Simulation summary

| Compound | System | Theory | Remark | Specific resistance added to the clean boundary's [fΩ m²] | Specific resistance [fΩ m²] | Mean electron reflection probability [%] | Landauer conductance per area [×10¹⁵ S/m²] |
|---|---|---|---|---|---|---|---|
| boron at a Σ13 (431)[-111] symmetrical tilt grain boundary in body-centered cubic tungsten | interstitial, 0.98 solute atoms per nm² | LAK + Landauer transport | the same calculation in r2SCAN missed its lab check on pure metals' clean boundaries; the functionals differ widely on the added resistance; may not be converged | -0.14 | 1.75 | 55.7 | 0.3179 |
| molybdenum at the Σ5 [001](210) symmetrical tilt grain boundary in fcc copper | substituting for Cu, 3.5 solute atoms per nm² | PBEsol + Landauer transport | the same calculation in r2SCAN missed its lab check on pure metals' clean boundaries; what a magnetic solute adds depends strongly on the functional; the functionals differ on the solute's moment; may not be converged; its magnetic state is unsure | 0.631 | 0.771 | 47.2 | 0.6125 |